Calculated properties

[rev-vdW-DF2] AlCl2F on Al/Ni-terminated NiAl(110): shortest Al-Ni distance (adsorbate Al, surface Ni) = 2.33 Å, shortest Al_ads–Al_surf distance = 2.86 Å, shortest Cl-Al distance (adsorbate Cl, surface Al) = 2.50 Å, shortest F-Al distance (adsorbate F, surface Al) = 1.91 Å, largest Al-Cl bond length inside the adsorbate = 2.26 Å, d(Al–F) in the adsorbate = 1.82 Å